The (Ta$_{\mathrm{W}}$–V$_{\mathrm{W}}$) defect complex in tungstenite (WS$_{2}$) (#194) (2H polytype, at the measured lattice, charge -1) was studied in r2SCAN meta-GGA, where its Bader charge of S (one atom 3.7 Å from the defect's centre, the higher in value of 2 sorts there) equals -0.61 e, its Bader charge of W (mean over 2 atoms 4.2 Å from the defect's centre, the lower in value of 2 sorts there) equals 1.33 e, its Bader charge of W (mean over 2 atoms 4.2 Å from the defect's centre, the higher in value of 2 sorts there) equals 1.46 e and its Bader charge of W (one atom 4.7 Å from the defect's centre) equals 1.46 e.
An ordered monolayer of the thiol C7H8S (R-SH → RS* + ½ H2, R = benzyl) on bare Al(111) (3.63 molecules per nm², 1 per cell) was studied in BEEF-vdW on rev-vdW-DF2 geometries (remark: not checked against measurements), where its work function of the uncoated surface equals 4.29 eV.